Simulation summary

Crystal & Symmetry & Method & r2SCAN volume at 300 K including vibrational effects [Å3/atom] \\
\hline
Zr6GaC4 & Cmcm & r²SCAN, at 300 K with vibrations & 15.36 \\